We ran harmonic transition-state theory on optB88-vdW//rev-vdW-DF2 on the reaction RuCp2* → Ru(Cp)* + (Cp)* on Ru(10-15) precovered with 8.9 NH per nm² (1.69 nm² cell) (remark: the same calculation in rev-vdW-DF2 missed its lab check on clean surfaces' barriers; may be too fast, as any rise to the separated fragments isn't counted) and found that its 200 °C forward rate constant, log10(k/s⁻¹) is -5.4, its 300 °C forward rate constant, log10(k/s⁻¹) is -2.5, its 400 °C forward rate constant, log10(k/s⁻¹) is -0.4 and its log10(s_r) at 300 °C, with s_r the reactive sticking coefficient without blocking by the layer is -10.6. When the reaction Mo(PhMe)2* → Mo(cyclo[C(CH2)CHCHCHCHCH])(PhMe)* + H* on Mo(110) precovered with 9.1 O per nm² (surface cell area 1.75 nm²) is calculated with harmonic transition-state theory on r²SCAN+rVV10//rev-vdW-DF2 (remark: the same calculation in rev-vdW-DF2 missed its lab check on clean surfaces' barriers; includes a transfer of charge that depends on the cell, and is probably overstated; the barrier may be too high, as the path starts above the reactants' lowest state; the layer rearranges into a higher form than its reference, and a lower one may exist), the 200 °C forward rate constant, log10(k/s⁻¹) is 1.7, the 300 °C forward rate constant, log10(k/s⁻¹) is 3.6 and the 400 °C forward rate constant, log10(k/s⁻¹) is 5.0. We ran harmonic transition-state theory on r²SCAN+rVV10//rev-vdW-DF2 on the reaction cyclo[CCCHCHCHCH]* → CCHCHCHCHC* on Si/Ti-terminated C54-TiSi2(131) (axes a < b < c) (remark: the same calculation in rev-vdW-DF2 missed its lab check on barriers; a much lower path may exist) and found that its 200 °C forward rate constant, log10(k/s⁻¹) is -3.3, its 300 °C forward rate constant, log10(k/s⁻¹) is -0.2, its 400 °C forward rate constant, log10(k/s⁻¹) is 2.0 and its base-10 logarithm of the reverse reaction rate constant in s⁻¹ at 300 °C is 3.7. We ran harmonic transition-state theory on optB88-vdW//rev-vdW-DF2 on cyclo[CH(CH₃)CH₂CH₂CH₂CH₂]* → cyclo[C(CH₃)CH₂CH₂CH₂CH₂]* + H* on Rh(100) (remark: the same calculation in rev-vdW-DF2 missed its lab check on barriers) and found that its 200 °C forward rate constant, log10(k/s⁻¹) is 6.1, its 300 °C forward rate constant, log10(k/s⁻¹) is 7.2, its 400 °C forward rate constant, log10(k/s⁻¹) is 8.0, its base-10 logarithm of the per-site reverse rate constant in s⁻¹ at 300 °C and unit coverages is 7.0 and its common logarithm of the reaction probability per molecule striking the surface from the gas at 300 °C is -1.5. When fluorine-assisted abstraction BH₃* + F* → BH₂* + HF* on Ir(211) precovered with 12.8 F per nm² (surface cell area 1.09 nm²) is calculated with harmonic transition-state theory on rev-vdW-DF2 (remark: this method missed its lab check on clean surfaces' barriers; the layer rearranges into a higher form than its reference, and a lower one may exist), the log10 of the forward rate coefficient in s⁻¹ per surface site at 200 °C, for unit coverages of the reactants is 1.4, the log10 of the forward rate coefficient in s⁻¹ per surface site at 300 °C, for unit coverages of the reactants is 3.5 and the log10 of the forward rate coefficient in s⁻¹ per surface site at 400 °C, for unit coverages of the reactants is 5.0. When the reaction Al(CH3)2Cl* → Al(CH3)Cl* + CH3* on Al-terminated RuAl(100) precovered with 1.9 dmbd per nm² (1.61 nm² cell, dmbd: 2,3-dimethylbutadiene) is calculated with harmonic transition-state theory on rev-vdW-DF2 (remark: this method missed its lab check on clean surfaces' barriers; may be too fast, as any rise to the separated fragments isn't counted), the 200 °C forward rate constant, log10(k/s⁻¹) is 4.9, the 300 °C forward rate constant, log10(k/s⁻¹) is 6.3, the 400 °C forward rate constant, log10(k/s⁻¹) is 7.3 and the log10(s_r) at 300 °C, with s_r the reactive sticking coefficient without blocking by the layer is -0.2. When the surface step H₂* + Cl* → HCl* + H* over Hf/N-terminated HfN(100) is calculated with harmonic transition-state theory on r²SCAN+rVV10//rev-vdW-DF2 (remark: the same calculation in rev-vdW-DF2 missed its lab check on barriers; freeing the products takes more than this barrier; the path's real top is probably higher; probably too high; only an estimate, as no saddle converged; a reactant or product has no intact minimum), the log10 of the forward rate coefficient in s⁻¹ per surface site at 200 °C, for unit coverages of the reactants is -7.8, the log10 of the forward rate coefficient in s⁻¹ per surface site at 300 °C, for unit coverages of the reactants is -4.3 and the log10 of the forward rate coefficient in s⁻¹ per surface site at 400 °C, for unit coverages of the reactants is -1.8. When CH₃OH(a) → CH₃O(a) + H(a) on the Al-terminated (100) face of NiAl is calculated with harmonic transition-state theory on rev-vdW-DF2 (remark: this method missed its lab check on barriers), the 200 °C forward rate constant, log10(k/s⁻¹) is 12.0, the 300 °C forward rate constant, log10(k/s⁻¹) is 12.1, the 400 °C forward rate constant, log10(k/s⁻¹) is 12.3, the base-10 logarithm of the per-site reverse rate constant in s⁻¹ at 300 °C and unit coverages is -1.6 and the common logarithm of the reaction probability per molecule striking the surface from the gas at 300 °C is 0.0. We ran harmonic transition-state theory on optB88-vdW//rev-vdW-DF2 on AlCl₂* → AlCl* + Cl* on the Al-terminated D0₂₃ ZrAl₃(110) surface (remark: the same calculation in rev-vdW-DF2 missed its lab check on barriers) and found that its 200 °C forward rate constant, log10(k/s⁻¹) is 9.9, its 300 °C forward rate constant, log10(k/s⁻¹) is 10.4, its 400 °C forward rate constant, log10(k/s⁻¹) is 10.7 and its base-10 logarithm of the per-site reverse rate constant in s⁻¹ at 300 °C and unit coverages is 11.3.